First-principles data

With r2SCAN+rVV10, we obtain for ordered In<sub>0.5</sub>Ga<sub>0.5</sub>Se<sub>0.5</sub>Te<sub>0.5</sub> (space group P6<sub>3</sub>mc, No. 186) a hole effective mass (harmonic mean over directions) of 0.226 mₑ.
Calculations on PdTl<sub>2</sub>Br<sub>6</sub> (space group Fm-3m, No. 225) with r²SCAN (remark: doubtful) yield a hole effective mass (harmonic mean over directions) of 1.171 mₑ.
Calculations on Ba<sub>4</sub>AuPSeS (space group Pm, No. 6) with r²SCAN yield a hole effective mass (harmonic mean over directions) of 0.716 mₑ.
Calculations on ordered ZnAs<sub>0.25</sub>P<sub>1.75</sub> (space group P1, No. 1) with HSE06 yield a hole effective mass (harmonic mean over directions) of 0.445 mₑ and a median energy of optical transitions of 5.309 eV.
With MVS, we obtain for Ca<sub>2</sub>MoN<sub>3</sub> (space group P-1, No. 2) (remark: doubtful) a hole effective mass (harmonic mean over directions) of 1.496 mₑ.
Calculations on Sb<sub>2</sub>H<sub>8</sub>IBr (space group P4mm, No. 99) with LAK yield a hole effective mass (harmonic mean over directions) of 0.685 mₑ.
With PBEsol, we obtain for KAgReBr<sub>6</sub> (space group P312, No. 149) (remark: doubtful) a hole effective mass (harmonic mean over directions) of 2.447 mₑ.
Calculations on AuRb4KO2Te (space group P4/mmm, no. 123) with PBEsol (remark: doubtful) yield a hole effective mass (harmonic mean over directions) of 1.890 mₑ.
With PBEsol, we obtain for Pb<sub>3</sub>Nb<sub>2</sub>O<sub>8</sub> (space group R-3m, No. 166) a hole effective mass (harmonic mean over directions) of 0.867 mₑ.
Calculations on Zn3HgS4 (space group P63mc) with PBEsol yield a hole effective mass (harmonic mean over directions) of 0.342 mₑ and an excess enthalpy over a mechanical mixture of P63mc ZnS and P63mc HgS of 10.83 meV per atom.
With r2SCAN+D4, we obtain for a 2D sheet of CuTeSeCl (space group P2<sub>1</sub>/c, No. 14) (number of layers: 3) a hole effective mass (harmonic mean over directions) of 1.655 mₑ.
Calculations on ScAl4N5 (space group Immm) with r2SCAN+rVV10 yield a hole effective mass (harmonic mean over directions) of 0.502 mₑ.
Calculations on ordered In<sub>0.5</sub>Ga<sub>0.5</sub>B<sub>2</sub>As<sub>3</sub> (space group Cm, No. 8) with SCAN yield a hole effective mass (harmonic mean over directions) of 0.212 mₑ.
With r²SCAN, we obtain for Ba<sub>2</sub>SrSnTe<sub>4</sub> (space group Amm2, No. 38) a hole effective mass (harmonic mean over directions) of 0.598 mₑ and an excess enthalpy over a mechanical mixture of Pmm2 Ba<sub>3</sub>SnTe<sub>4</sub> and Pmm2 Sr<sub>3</sub>SnTe<sub>4</sub> of 12.09 meV per atom.
Calculations on BaSr3Hf2Se8 (space group Pm) with r²SCAN yield a hole effective mass (harmonic mean over directions) of 1.138 mₑ.
With LDA, we obtain for a 2D sheet of InGeTe<sub>3</sub> (space group P-31m, No. 162) (thickness 1 layer) (remark: doubtful) a hole effective mass (harmonic mean over directions) of 0.231 mₑ.
Calculations on Cu<sub>3</sub>AgCd<sub>2</sub>Si<sub>2</sub>S<sub>4</sub>Te<sub>4</sub> (space group C2, No. 5) with r²SCAN yield a hole effective mass (harmonic mean over directions) of 0.524 mₑ and an excess enthalpy over a mechanical mixture of Fmm2 Cu<sub>2</sub>CdSiS<sub>2</sub>Te<sub>2</sub> and Fmm2 Ag<sub>2</sub>CdSiS<sub>2</sub>Te<sub>2</sub> of 3.655 meV per atom.
Calculations on Mg<sub>2</sub>MnI<sub>6</sub> (space group P-31m, No. 162) with SCAN+rVV10 (remark: doubtful) yield a hole effective mass (harmonic mean over directions) of 1.107 mₑ.
With PBEsol, we obtain for Zn<sub>5</sub>In<sub>2</sub>TeSe<sub>7</sub> (space group Cm, No. 8) a hole effective mass (harmonic mean over directions) of 0.488 mₑ and an excess enthalpy over a mechanical mixture of I-4m2 Zn<sub>5</sub>In<sub>2</sub>Se<sub>8</sub> and I-4m2 Zn<sub>5</sub>In<sub>2</sub>Te<sub>8</sub> of 7.219 meV per atom.
Calculations on FrAgS (space group Cmcm, No. 63) with r²SCAN yield a hole effective mass (harmonic mean over directions) of 1.092 mₑ.
Calculations on a 2D sheet of PbMn<sub>2</sub>Br<sub>6</sub> (space group C2/m, No. 12) (number of layers: 2) with TASK (remark: doubtful) yield a hole effective mass (harmonic mean over directions) of 0.972 mₑ.
Calculations on Cs<sub>4</sub>H<sub>2</sub>FBr (space group Pmmm, No. 47) with PBEsol (remark: doubtful) yield a hole effective mass (harmonic mean over directions) of 0.777 mₑ.
With LDA, we obtain for a 2D sheet of Sn<sub>3</sub>ZnO<sub>4</sub> (space group Amm2, No. 38) (number of layers: 3) a hole effective mass (harmonic mean over directions) of 2.021 mₑ.
With r²SCAN, we obtain for Cs<sub>2</sub>AcYTe<sub>4</sub> (space group Imm2, No. 44) a hole effective mass (harmonic mean over directions) of 0.619 mₑ and an excess enthalpy over a mechanical mixture of P63/mmc CsAcTe<sub>2</sub> and P63/mmc CsYTe<sub>2</sub> of 15.49 meV per atom.
Calculations on Ag<sub>2</sub>GaBS<sub>4</sub> (space group I-4, No. 82) with r2SCAN+rVV10 yield a hole effective mass (harmonic mean over directions) of 0.826 mₑ.
With r2SCAN+D3(BJ), we obtain for ZrMoO<sub>5</sub> (space group C2/c, No. 15) (remark: doubtful) a hole effective mass (harmonic mean over directions) of 0.623 mₑ.
Calculations on MgCdSeTe (space group R3m) with r²SCAN yield a hole effective mass (harmonic mean over directions) of 0.316 mₑ.
With PBEsol, we obtain for MgSnP<sub>2</sub>O<sub>8</sub> (space group C2/m, No. 12) a hole effective mass (harmonic mean over directions) of 1.972 mₑ and a median energy of optical transitions of 11.00 eV.
With LDA, we obtain for ordered AcOBr<sub>0.25</sub>Cl<sub>0.75</sub> (space group I4mm, No. 107) (remark: doubtful) a hole effective mass (harmonic mean over directions) of 0.910 mₑ.
Calculations on IrPTe (space group P2<sub>1</sub>3, No. 198) with r²SCAN yield a hole effective mass (harmonic mean over directions) of 0.349 mₑ.
With r²SCAN, we obtain for Ti<sub>3</sub>Fe<sub>2</sub>Ru<sub>4</sub>Si<sub>3</sub> (space group Imm2, No. 44) a hole effective mass (harmonic mean over directions) of 0.280 mₑ, a G<sub>Hill</sub> of 148.7 GPa, an E<sub>VRH</sub> of 374.1 GPa, an excess enthalpy over a mechanical mixture of Fm-3m TiFe<sub>2</sub>Si and Fm-3m TiRu<sub>2</sub>Si of 32.20 meV per atom, a Poisson's ratio (Voigt–Reuss–Hill average) of 0.258 and a speed of sound (longitudinal, polycrystalline) of 7.486 km/s.
Calculations on AsPN<sub>2</sub>F<sub>4</sub> (space group Cm, No. 8) with GLLB-SC (remark: doubtful) yield a hole effective mass (harmonic mean over directions) of 4.043 mₑ.